Calculated properties

* Li3Y3MnS8 (space group R-3m): r2SCAN meta-GGA NN Mn–S separation 2.43 Å, NN Li–S separation 2.66 Å, NN Y–S separation 2.69 Å
* BaZn5Ga7 (space group Imm2): r2SCAN meta-GGA σ_abs/V for a small spherical nanoparticle in water at λ = 400–700 nm 6.0 μm²/μm³, σ_abs/V for a small spherical nanoparticle in water at λ = 700–1350 nm 1.7 μm²/μm³
* C26H32Cl2MnN4O2 (space group P-1): r2SCAN+rVV10 Mn atomic magnetic moment μ(Mn) 4.21 Bohr magnetons
* NiRuAs4 (space group P2/m): r2SCAN meta-GGA occupation n_3d per Ni atom 8.7, centroid of the occupied Ni 3d PDOS (EF = 0) -2.95 eV, occupation n_4d per Ru atom 7.3, centroid of the occupied Ru 4d PDOS (EF = 0) -2.94 eV, occupation n_4s per As atom 1.7, centroid of the occupied As 4s PDOS (EF = 0) -11.48 eV